Calculated properties

| compound | space group | case | functional | remark | result |
|---|---|---|---|---|---|
| ullmannite-type PdSbTe | - | r2SCAN structure | r²SCAN + SOC | - | Sharvin conductance per unit area through the (001) plane 0.379 ×10¹⁵ S/m²; Sharvin conductance per unit area through the (110) plane 0.347 ×10¹⁵ S/m²; Sharvin conductance per unit area through the (111) plane 0.352 ×10¹⁵ S/m² |
| La2Pd2In | P4/mbm | r2SCAN structure | hybrid DFT (HSE06) | - | Sharvin conductance per unit area through the (001) plane 0.367 ×10¹⁵ S/m²; Sharvin conductance per unit area through the (100) plane 0.367 ×10¹⁵ S/m²; Sharvin conductance per unit area through the (110) plane 0.370 ×10¹⁵ S/m²; Sharvin conductance per unit area through the (101) plane 0.386 ×10¹⁵ S/m²; Sharvin conductance per unit area through the (111) plane 0.395 ×10¹⁵ S/m² |
| NiBi3 | Pnma | r2SCAN structure, axes b < a < c | r²SCAN + SOC | without dispersion, so weakly bound layers or chains may lie too far apart | Sharvin conductance per unit area through the (001) plane 0.166 ×10¹⁵ S/m²; Sharvin conductance per unit area through the (100) plane 0.150 ×10¹⁵ S/m²; Sharvin conductance per unit area through the (010) plane 0.390 ×10¹⁵ S/m²; Sharvin conductance per unit area through the (110) plane 0.362 ×10¹⁵ S/m²; Sharvin conductance per unit area through the (101) plane 0.160 ×10¹⁵ S/m²; Sharvin conductance per unit area through the (011) plane 0.373 ×10¹⁵ S/m² |
| NbSn2 | Fddd | r2SCAN structure, axes a < b < c | hybrid DFT (HSE06) | - | Sharvin conductance per unit area through the (001) plane 0.287 ×10¹⁵ S/m²; Sharvin conductance per unit area through the (100) plane 0.342 ×10¹⁵ S/m²; Sharvin conductance per unit area through the (010) plane 0.390 ×10¹⁵ S/m²; Sharvin conductance per unit area through the (110) plane 0.364 ×10¹⁵ S/m²; Sharvin conductance per unit area through the (101) plane 0.340 ×10¹⁵ S/m²; Sharvin conductance per unit area through the (011) plane 0.384 ×10¹⁵ S/m² |